First-principles data

When the Li–vacancy complex (LiGa–VN) in hexagonal GaN (net charge -1 e) is calculated with r²SCAN (remark: such values missed their lab check), the mean initial-state N 1s binding energy shift of 3 atoms at 2.4 Å from the defect centre, relative to the pristine crystal is -1.41 eV, the mean initial-state N 1s binding energy shift of 5 atoms at 3.3 Å from the defect centre, relative to the pristine crystal is -0.21 eV and the initial-state N 1s BE shift vs. pristine bulk (one atom, 4.1 Å from defect center) is -0.48 eV.